{"compound": "H-terminated 4H-SiC(0001) (one H per surface Si atom)", "system": "bis(ethylbenzene)molybdenum adsorbed, 0.98 nm² supercell", "method": "transition-state theory on HSE06-D3(BJ)//r2SCAN+rVV10", "remark": "not checked against measurements; a structure isn't fully relaxed; crowded by its periodic images; on the hexagonally stacked one of this polytype's two terraces", "Arrhenius E_des for intact molecular desorption at 250 °C [eV]": 0.84, "log10 of the first-order rate constant for molecular desorption in s⁻¹ at 150 °C": 7.7, "log10 of the first-order rate constant for molecular desorption in s⁻¹ at 250 °C": 9.6, "log10 of the first-order rate constant for molecular desorption in s⁻¹ at 350 °C": 10.9, "log10 of the first-order rate constant for molecular desorption in s⁻¹ at 450 °C": 11.8}
{"compound": "a-SiO2 with an OH site density of 4.1 sites/nm²", "system": "reaction O-H* + Ru(acac)2(CO)2 → O-Ru(acac)(CO)2* + Hacac (Ru(acac)2(CO)2 = bis(acetylacetonato)dicarbonylruthenium) at a full inhibitor layer of (dimethylamino)trimethylsilane (bound by SiMe3(NMe2) + H* → SiC3H9* + C2H7N; 2.8 per nm²), less one molecule per cell,, 1.45 nm² supercell", "method": "ωB97M-V//r2SCAN+rVV10", "remark": "not checked against measurements; one patch of a glass that a learned potential made; the slab has a lower form; the top may be a constrained point on the way into the layer", "transition-state energy relative to the separated reactants [eV]": 0.00, "change in transition-state energy due to the inhibitor (inhibited − uninhibited, most favorable site on each) [eV]": 0.23}
{"compound": "amorphous HfO2 with 6.7 OH per nm²", "system": "reaction C8H11O3Si* + H2O → C8H12O3Si + OH* at a full inhibitor layer of trimethoxy(phenyl)silane (bound by SiPh(OMe)3 + H* → SiC8H11O2* + CH4O; 2.5 per nm²), 1.19 nm² cell, gas at 10 Pa", "method": "transition-state theory on ωB97M-V//r2SCAN+rVV10", "remark": "r2SCAN+rVV10 missed its lab check on layers' densities and losses; a higher saddle may lie on the way; an unconfirmed saddle; one patch of a glass that a learned potential made; with estimated vibrations", "Arrhenius activation energy of the surface reaction starting from the adsorbed state at 250 °C [eV]": 1.24, "log10 of the rate constant from the adsorbed state in s⁻¹ at 250 °C": 3.4, "log10 of the reactive sticking coefficient at 250 °C": -8.4}
{"compound": "bare Mo(110)", "system": "reaction Si(OH)(OtBu)3 → Si(OH)(OtBu)2* + OtBu* (Si(OH)(OtBu)3 = tris(tert-butoxy)(hydroxy)silane) at a full inhibitor layer of (dimethylamino)trimethylsilane (bound by SiMe3(NMe2) → SiC5H14N* + ½ H2; 2.0 per nm²), 1.54 nm² cell, gas at 10 Pa", "method": "transition-state theory on r2SCAN+rVV10", "remark": "not checked against measurements; a higher saddle may lie on the way; a product has no bond to the surface, and might desorb; from a constrained structure, not a true saddle; other bonds change too; the inhibitors move aside, over an unknown barrier; the product can fall back, so it assumes a further step that takes 1 s; with estimated vibrations", "lg(r_net / s⁻¹) per site, competing pathways excluded, T = 150 °C": -40.4, "lg(r_net / s⁻¹) per site, competing pathways excluded, T = 250 °C": -35.9, "lg(r_net / s⁻¹) per site, competing pathways excluded, T = 350 °C": -32.8}
{"compound": "amorphous Al2O3 with 7.2 OH per nm², carrying the product of O-H* + RuCpEt(CO)2 → O-RuEt(CO)2* + CpH", "system": "reaction RuEt(CO)2* + H2 → RuH(CO)2* + C2H6, 1.11 nm² supercell", "method": "r2SCAN+rVV10", "remark": "not checked against measurements; a higher saddle may lie on the way; one patch of a glass that a learned potential made; the precursor's own reaction is doubtful; the slab has a lower form", "ETS − EIS, with the adsorbed state as initial state (IS) [eV]": 0.55, "transition-state energy relative to the separated reactants [eV]": 0.49}
{"compound": "bare Ru(0001) slab", "system": "reaction Hf(MeCp)2Me(OMe) → C14H19HfO* + H* (by C-H scission; Hf(MeCp)2Me(OMe) = methoxo(methyl)bis(methylcyclopentadienyl)hafnium), 1.01 nm² supercell", "method": "RPBE//r2SCAN+rVV10", "remark": "not checked against measurements; other bonds change too", "reaction energy to the adsorbed products, relative to the separated reactants [eV]": 0.65}
{"compound": "hydroxylated wurtzite ZnO(0001), with 5.6 bridging OH per nm²", "system": "reaction [C6H6N]* + MoO2Cl2 → Cl* + [C6H6N]MoO2Cl at a full inhibitor layer of aniline (bound by aniline + OH* → C6H6N* + H2O; 4.9 per nm²), less one molecule per cell,, 1.44 nm² cell", "method": "r2SCAN+rVV10", "remark": "an unconfirmed saddle; the polar slab has an unscreened field", "Bader charge of the reacting Zn atom at the transition state [e]": 1.26, "Bader charge of the reacting N atom at the transition state [e]": -1.27, "Bader charge of the reacting Mo atom at the transition state [e]": 2.55, "Bader charge of the reacting Cl atom at the transition state [e]": -0.65}
{"compound": "bare W(110) slab", "system": "MoO2Br2 adsorbed on a full inhibitor layer of (dimethylamino)trimethylsilane (bound by SiMe3(NMe2) → SiC5H14N* + ½ H2; 2.0 per nm²), 1.48 nm² supercell", "method": "transition-state theory on rev-vdW-DF2//r2SCAN+rVV10", "remark": "not checked against measurements; with estimated vibrations", "Arrhenius E_des for intact molecular desorption at 400 °C [eV]": 3.90, "log10 of the first-order rate constant for molecular desorption in s⁻¹ at 250 °C": -18.5, "log10 of the first-order rate constant for molecular desorption in s⁻¹ at 400 °C": -10.1, "log10 of the first-order rate constant for molecular desorption in s⁻¹ at 550 °C": -4.8}
{"compound": "bare Cu(100) slab", "system": "full inhibitor layer of butanethiol (bound by BuSH → C4H9S* + ½ H2), lateral cell area 1.01 nm², 5.9 molecules per square nanometre", "method": "optB88-vdW//r2SCAN+rVV10", "remark": "r2SCAN+rVV10 missed its lab check on layers' densities and losses", "average reaction energy per molecule [eV]": -1.60}
{"compound": "clean TiN(100) surface", "system": "reaction C5H9O2* → C4H9* + CO2 at a full inhibitor layer of pivalic acid (bound by tBuCOOH → C5H9O2* + ½ H2; 3.9 per nm²), 1.78 nm² supercell", "method": "r2SCAN+rVV10", "remark": "this method missed its lab check on layers' densities and losses", "ΔE_rxn to the separated products [eV]": 2.83}
{"compound": "a-InGaZnO4 with an OH site density of 6.9 sites/nm²", "system": "reaction O-H* + MoOCl4 → O-MoOCl3* + HCl, 1.16 nm² supercell", "method": "rev-vdW-DF2//r2SCAN+rVV10", "remark": "not checked against measurements; one patch of a glass that a learned potential made; other bonds change too; the slab has a lower form", "net reaction energy with reactants and products at infinite separation [eV]": -1.27}
{"compound": "amorphous MoO3 with 4.1 OH per nm² (a model of molybdenum's native oxide)", "system": "reaction Ru(tmm)(CO)3 → Ru(tmm)(CO)2* + CO (Ru(tmm)(CO)3 = tricarbonyl(trimethylenemethane)ruthenium) at a full inhibitor layer of acetic acid (bound by AcOH + OH* → C2H3O2* + H2O; 4.1 per nm²), less one molecule per cell,, 1.46 nm² cell, gas at 10 Pa", "method": "transition-state theory on HSE06-D3(BJ)//r2SCAN+rVV10", "remark": "not checked against measurements; a structure isn't fully relaxed; from a constrained structure, not a true saddle; one patch of a glass that a learned potential made; the reference layer relaxed to a lower form; the separated products may be too high; with estimated vibrations", "lg(r_net / s⁻¹) per site, competing pathways excluded, T = 250 °C": -12.1, "lg(r_net / s⁻¹) per site, competing pathways excluded, T = 350 °C": -10.1}